Calculations on Ta4Ti3C7 [#8] (under biaxial strain of -3% in the (001) plane) with SevenNet-0 (machine-learned potential) yield a strain-induced change in total energy of 28.83 meV per atom and a mean in-plane normal stress in the tension-positive convention of -14.92 GPa. Calculations on TaNbP2 [Pmm2] with r2SCAN yield a N(E) within ~0.2 eV of EF of 0.167 states/eV per atom and a mean carrier speed at the Fermi energy of 3.677 10⁵ m/s.